DFT results

At the r2SCAN+rVV10 level, antipolar orthorhombic (Pbca) HfO2 with Si on 6.25% of the cation sites (clamped to the polar phase's (111) plane at +1% biaxial strain, in its own lowest orientation, one quasi-random Hf30Si2O64 cell) shows an effective number of nearest neighbors of Si of 4.3, a mean interatomic distance from Si to its bonded neighbors of 1.728 Å, an effective number of nearest neighbors of Hf of 6.7, a mean interatomic distance from Hf to its bonded neighbors of 2.138 Å, an effective number of nearest neighbors of O of 3.1 and a mean interatomic distance from O to its bonded neighbors of 2.087 Å.

According to r2SCAN+rVV10, silicon-doped Hf₀.₅Zr₀.₅O₂, monoclinic P21/c polymorph, 6.25% cation-site doping (lattice-matched to the polar phase's (111) plane under +1% biaxial strain, own minimum-energy orientation, cation disorder from a single Hf₁₅Zr₁₅Si₂O₆₄ SQS) (remark: the monoclinic phase is strongly distorted) has an effective number of nearest neighbors of Si of 4.8, a mean interatomic distance from Si to its bonded neighbors of 1.742 Å, an effective number of nearest neighbors of Hf of 6.0, a mean interatomic distance from Hf to its bonded neighbors of 2.106 Å, an effective number of nearest neighbors of Zr of 6.1 and a mean interatomic distance from Zr to its bonded neighbors of 2.127 Å.

According to r2SCAN+rVV10, silicon-doped ZrO₂, monoclinic P21/c polymorph, 6.25% cation-site doping (lattice-matched to the polar phase's (001) plane under -1% biaxial strain, own minimum-energy orientation, cation disorder from a single Zr₃₀Si₂O₆₄ SQS) (remark: the monoclinic phase is strongly distorted) has an effective number of nearest neighbors of Si of 4.0, a mean interatomic distance from Si to its bonded neighbors of 1.661 Å, an effective number of nearest neighbors of Zr of 6.5, a mean interatomic distance from Zr to its bonded neighbors of 2.129 Å, an effective number of nearest neighbors of O of 3.0 and a mean interatomic distance from O to its bonded neighbors of 2.073 Å.